Calculated properties

DFT-r2SCAN gives Ba3Mo2As4 in Cm a volume of 30.2 Å³ per atom.
r2SCANh predicts that monoclinic yttrium nickelate perovskite has a formation energy of -2.58 eV per atom.
DFT-r2SCAN gives Na₃Ni₂O₆ in C2/m a centre of the filled O p states of -2.61 eV.
r2SCAN+U+rVV10 predicts that MgSbO(PO₄) in P1̄ has a density of 4.47 g/cm³.
optB86b-vdW gives KCuTe in P63/mmc a density of 4.51 g/cm³.
r2SCAN+rVV10 predicts that CuAl₂SiTe₆ in R3̄m has a volume of 25.9 Å³ per atom.
PBEsol+DMFT at 600 K, paramagnetic predicts that LiCo₂O₄ in C2/c (double counting: following, bands: pbesol, kelvin: 600) (remark: probably too wide) has a gap of the paramagnet by DMFT of 0.4 eV.
DFT-r2SCAN predicts that MgCoC in P2/m (remark: the magnetic order is undecided) has a largest atomic moment of 1.95 μB, a magnetisation of 0.47 T, a size of the spin polarisation at Fermi level of 40 % and a lead of parallel spins over the best other order of 0.0 meV per magnetic atom.
r2SCAN+U gives LiCuZnCrO4 in P2/m a gain of a spin spiral over the lowest collinear order of 0.3 meV per magnetic atom.
r2SCAN+rVV10 predicts that VBSeS₃ in C2/m has an energy above competing phases of 79 meV/atom, a cohesive energy of 4.50 eV/atom and a states at Fermi level of 0.17 per eV per atom.
DFT-PBEsol gives the (213̄0) surface plane of Sc₆CoSb₂ in P6̄2m (treated as non-magnetic) a surface energy of 1.21 J/m².
DFT-r2SCAN gives the (105) surface of LaMn2Si2 in I4/mmm a work function of 3.46 eV.
r2SCAN+rVV10 predicts that Cu₂SnTaTe₅ in C2/c has a magnetic moment of 0.00 μB per atom.
DFT-r2SCAN predicts that PtAlNbO₆ in Pbcn has a volume of 10.3 Å³ per atom.
DFT-r2SCAN gives CoPdGe in Cmcm a bulk modulus of 161 GPa.
DD-r2SCANH with spin-orbit coupling gives LiWSbO6 in Pbcn a computed band gap of 5.41 eV.